First-principles data

CdCu2GeO4 (P-3m1) by DFT-PBE -> volumetric mass density 5.650 g/cm^3, mean distance to the closest neighbouring atom 1.908 Å, lattice constant a 3.302 Å, c lattice constant 11.71 Å, ⟨d⟩ from the Cd site to its 6 NNs 2.274 Å
antifluorite magnesium stannide (Fm-3m) by DFT-r2SCAN -> volumetric mass density 3.602 g/cm^3, mean distance to the closest neighbouring atom 2.926 Å, lattice constant a 6.757 Å, ⟨d⟩ from the Sn site to its 8 NNs 2.926 Å; vs observed: density = 3.592 g/cm³, a = 6.765 Å (300 K)
Sc3AlSi (Pm-3m) by DFT-PBE -> volumetric mass density 2.567 g/cm^3, mean distance to the closest neighbouring atom 2.691 Å, lattice constant a 4.971 Å, ⟨d⟩ from the Si site to its 6 NNs 2.486 Å
C2HfSi (R3m) by DFT-PBE -> volumetric mass density 7.168 g/cm^3, mean distance to the closest neighbouring atom 1.979 Å, lattice constant a 3.316 Å, ⟨d⟩ from the Hf site to its 4 NNs 2.143 Å
Ca2CuAsO4 (P4/mmm) by DFT-PBE -> volumetric mass density 4.529 g/cm^3, mean distance to the closest neighbouring atom 2.135 Å, lattice constant a 4.020 Å, c lattice constant 6.412 Å, ⟨d⟩ from the As site to its 4 NNs 2.010 Å
Al6As3N2Sb (P3m1) by DFT (LDA) -> volumetric mass density 3.976 g/cm^3, mean distance to the closest neighbouring atom 2.177 Å, lattice constant a 3.717 Å, c lattice constant 18.73 Å
MoNa2O6Sn (R-3) by DFT-PBEsol -> volumetric mass density 5.052 g/cm^3, mean distance to the closest neighbouring atom 2.012 Å, lattice constant a 5.483 Å, c lattice constant 13.51 Å, ⟨d⟩ from the Sn site to its 3 NNs 2.052 Å
Nb2O9Pb3Zr (Cmmm) by DFT-r2SCAN -> volumetric mass density 8.421 g/cm^3, mean distance to the closest neighbouring atom 2.197 Å, lattice constant a 5.806 Å, b lattice parameter 17.31 Å, c lattice constant 4.092 Å, ⟨d⟩ from the Nb site to its 6 NNs 2.029 Å